Calculated properties

one Pd adatom on free-standing monolayer 1H-MoS$_2$ with a 21.8° pentagon/heptagon tilt grain boundary (Mo-Mo bonded), at its final position after adsorption by r²SCAN+rVV10 → electrons lost by Pd according to Bader charge analysis -0.10 e, m$_{Hirshfeld}$(Pd) 0.00 μ_B, total spin moment M$_{tot}$ 0 μ_B, shortest Pd–S distance d$_{min}$ 2.30 Å, shortest Pd–Mo distance d$_{min}$ 2.62 Å
single Pd atom on free-standing graphene with a V4 pore formed by removing a C atom together with its three nearest neighbours, 6 rim atoms each capped by one H, at its final position after adsorption by r²SCAN+rVV10 → electrons lost by Pd according to Bader charge analysis 0.23 e, m$_{Hirshfeld}$(Pd) 0.00 μ_B, total spin moment M$_{tot}$ 0 μ_B, shortest Pd–C distance d$_{min}$ 2.05 Å